First-principles data

PBEsol gives U2Mn (space group P6/mmm) a lowest zone-center optical phonon frequency (negative if imaginary) of 78.72 cm^-1.
SevenNet-0+D3(BJ) (machine-learned potential) gives F₂N₂O₆Zr (space group P-3m1) a lowest zone-center optical phonon frequency (negative if imaginary) of -94.91 cm^-1.
PET-OMat-S (machine-learned potential) gives Al₂GaGePtSc₃Sn (space group Ima2) a lowest zone-center optical phonon frequency (negative if imaginary) of 61.99 cm^-1.
GAM predicts that BiCu₂LaO₄ (space group P-3m1) has a lowest zone-center optical phonon frequency (negative if imaginary) of -30.87 cm^-1.
MEAM (force field) predicts that Fe₃Mn (space group P2/m) has a lowest zone-center optical phonon frequency (negative if imaginary) of 112.6 cm^-1.
MACE-MPA-0 (machine-learned potential) predicts that Ba2Ir2Al7Ga (space group P2/m) has a lowest zone-center optical phonon frequency (negative if imaginary) of 63.70 cm^-1.
PET-OMat-S (machine-learned potential) predicts that HfP₂Pt₂ (space group P-3m1) has a lowest zone-center optical phonon frequency (negative if imaginary) of 69.67 cm^-1.
HSE06 gives Au₂CuGe₄ (space group R-3m) a lowest zone-center optical phonon frequency (negative if imaginary) of 22.59 cm^-1.
MACE-MPA-0 (machine-learned potential) predicts that Mo₂Nb₃W₃ (space group Cmm2) has a lowest zone-center optical phonon frequency (negative if imaginary) of 38.75 cm^-1.
rVV10 predicts that C6H6N2O2Te (space group P-1) has a lowest zone-center optical phonon frequency (negative if imaginary) of 35.34 cm^-1.
PBEsol gives CoNiTa (space group Cmcm) a lowest zone-center optical phonon frequency (negative if imaginary) of 115.9 cm^-1.
SevenNet-l3i5 (machine-learned potential) gives Zr5C4O (space group R-3m) a lowest zone-center optical phonon frequency (negative if imaginary) of 71.43 cm^-1.
PET-OMat-S (machine-learned potential) gives ScTi₄Tl₅ (space group P4/mmm) a lowest zone-center optical phonon frequency (negative if imaginary) of 34.07 cm^-1.
rVV10 predicts that TaWSSe3 (space group P-3m1) has a lowest zone-center optical phonon frequency (negative if imaginary) of 12.60 cm^-1.
LDA gives HgZnSSe (space group R3m) (+3% biaxial strain in the (0001) plane) a lowest zone-center optical phonon frequency (negative if imaginary) of 35.25 cm^-1.
MACE-MPA-0 (machine-learned potential) gives As3NbO7 (space group C2221) (remark: doubtful: it relaxed to a cell whose proportions differ from the given one's by over 8%) a lowest zone-center optical phonon frequency (negative if imaginary) of -438.1 cm^-1.
PBEsol gives CsNa2BiSe4 (space group I-42m) a lowest zone-center optical phonon frequency (negative if imaginary) of 25.88 cm^-1.
MACE-MPA-0 (machine-learned potential) gives H₈PbSr₂ (space group C2/m) a lowest zone-center optical phonon frequency (negative if imaginary) of -88.24 cm^-1.
SevenNet-0 (machine-learned potential) gives Ag₄CuIr₃ (space group P2/m) a lowest zone-center optical phonon frequency (negative if imaginary) of 34.18 cm^-1.
PBEsol predicts that Al₄Co₂Cu (space group C2/m) has a lowest zone-center optical phonon frequency (negative if imaginary) of 126.7 cm^-1.
SevenNet-l3i5 (machine-learned potential) gives Co₃Fe₅Ti (space group Imm2) a lowest zone-center optical phonon frequency (negative if imaginary) of 91.52 cm^-1.
PET-OMat-S (machine-learned potential) gives Al₄MgSr (space group P6/mmm) a lowest zone-center optical phonon frequency (negative if imaginary) of 86.60 cm^-1.
PBEsol gives Al₃Np (space group Pm-3m) (+1.5% axial strain in the [110] direction) (remark: not the ground state) a lowest zone-center optical phonon frequency (negative if imaginary) of 179.3 cm^-1.
PBEsol gives Se₂TeZn₃ (space group I-4m2) a lowest zone-center optical phonon frequency (negative if imaginary) of 54.56 cm^-1, an onset of the high-absorption region (α ≥ 10/μm) of 2.495 eV, an optical reflectance for 589 nm light of 28.10 %, a refractive index n (λ = 589 nm) of 3.237, an imaginary refractive index (589 nm) of 0.236 and a refractive index n (λ = 193 nm) of 1.785.
optB88-vdW predicts that MoPdTi₂ (space group P4/mmm) has a lowest zone-center optical phonon frequency (negative if imaginary) of 106.3 cm^-1.
rVV10 gives Cl₁₀H₆Pb₄Si₄ (space group P-1) a lowest zone-center optical phonon frequency (negative if imaginary) of 21.24 cm^-1.
PET-OMat-S (machine-learned potential) predicts that BaRhIrSi2 (space group I-4m2) has a lowest zone-center optical phonon frequency (negative if imaginary) of 85.91 cm^-1.
MACE-MPA-0 (machine-learned potential) gives Hg2SiTe4 (space group I-42m) a lowest zone-center optical phonon frequency (negative if imaginary) of 36.83 cm^-1.
PET-OMat-S (machine-learned potential) predicts that W2Mo3Ni (space group Pmmm) has a lowest zone-center optical phonon frequency (negative if imaginary) of -85.01 cm^-1.
r2SCAN gives Ag₂MgSeSiTe₃ (space group Cm) a lowest zone-center optical phonon frequency (negative if imaginary) of 35.68 cm^-1.
MACE-MPA-0 (machine-learned potential) predicts that Cd₂Ge₃O₈ (space group C2/m) has a lowest zone-center optical phonon frequency (negative if imaginary) of 114.8 cm^-1.
PET-MAD-S 1.6 (machine-learned potential) gives CdSn4Se5 (space group I4/mmm) a lowest zone-center optical phonon frequency (negative if imaginary) of -57.36 cm^-1.